Computed values

Formula & Symmetry & Case & Method & d_min(Zn–Zn) [Å] & Minimum Zn–Ta nearest-neighbor distance [Å] & d_min(Ta–Ta) [Å] \\
\hline
Ta & Im-3m & randomly placed Zn atoms on Ta sites, 3.0 per 100 lattice sites & DFT-PBEsol & 2.77 & 2.82 & 2.78 \\